Simulation summary

trigonal Sn3STe5 in No. 156 / DFT-LDA / density of states within about 0.2 eV of the Fermi level 0.585 states/eV per atom
hexagonal Sc5C3N in No. 186 / hybrid DFT (HSE06) / calculated band gap 0.6 eV
monoclinic Al2Hg4Y3 in No. 12 / PET-OMat-S (machine-learned potential) / lowest optical phonon at the zone centre (negative if imaginary) 33.64 cm⁻¹
tetragonal ordered Cd0.2Zn0.8S0.2Se0.8 in No. 119 / DFT (PBEsol) / energy of formation -0.7 eV/atom
tetragonal Cu3V2 in No. 139 / MS0 (remark: doubtful: it includes the strain energy of another functional's geometry) / energy of formation 0.1 eV/atom
tetragonal Pt6IrFe in No. 139 / rMS-RPBEl / density of states within about 0.2 eV of the Fermi level 0.773 states/eV per atom / spin polarisation near the Fermi level 8.52 % / largest spin moment on one atom 3.428 μB
monoclinic NiTa5 in No. 12 / PET-OMat-S (machine-learned potential) / shear modulus (Hill average) 56.54 GPa / Young's modulus (Hill average) 154.8 GPa / energy relative to the P4/mmm structure -2.25 meV/atom / Poisson's ratio (Hill average) 0.369 / longitudinal speed of sound in a polycrystal 4.183 km/s / transverse speed of sound in a polycrystal 1.905 km/s
orthorhombic Ni4Pd5 in No. 71, uniaxially strained by +1% along [100] / MEAM (force field) / volume 13 Å³/atom
rhombohedral Pb3MgS3Se in No. 160, (0001) biaxial strain, ε = +1.5% / hybrid DFT (HSE06) / onset of strong absorption (10 per μm) 2.480 eV / reflectance at 589 nm 37.02 % / refractive index at 589 nm 4.099 / extinction coefficient at 589 nm 0.187 / refractive index at 193 nm 1.128 / extinction coefficient at 193 nm 1.682
AuAgSn4 in C2/m / DFT-LDA (remark: doubtful: it includes the strain energy of another functional's geometry) / energy relative to the Imma structure -13.17 meV/atom
hexagonal VMo2N in No. 194 / AM05 (remark: doubtful: it includes the strain energy of another functional's geometry) / energy of formation 0.0 eV/atom
MgPd5Cd2 in I4/mmm, on the lattice of MgPd5Zn2 / DFT (PBEsol) / calculated band gap 0.0 eV